First-principles data

At the DFT-PBEsol level, LaRuBN (P4/nmm, No. 129) (remark: without LO-TO splitting) shows an ω_max(Γ) of 934 cm⁻¹.

According to HISS, InScCu₄ (F-43m, No. 216) (remark: without LO-TO splitting) has an ω_max(Γ) of 298 cm⁻¹.

At the HSE12 level, L12 Ni₃Sn (Pm-3m, No. 221) (+1.5% (001) biaxial strain) (remark: without LO-TO splitting) shows an ω_max(Γ) of 255 cm⁻¹.

According to DFT (LDA), Cd₃Ga₂ (P-3m1, No. 164) (remark: without LO-TO splitting) has an ω_max(Γ) of 145 cm⁻¹.